{"formula": "Co2ThSi2", "sg": "I4/mmm, #139", "case": "point defect Al_Si, 1 in 10", "xc": "DFT-PBEsol", "electronic density of states near the Fermi level (within about 0.4 eV) [states/eV per atom]": 0.778, "M_tot per cell [μB]": 3.966, "maximum local spin moment [μB]": 0.425}
{"formula": "fcc Pd", "xc": "DFT (r2SCAN)", "remark": "doubtful", "electronic density of states near the Fermi level (within about 0.4 eV) [states/eV per atom]": 1.510}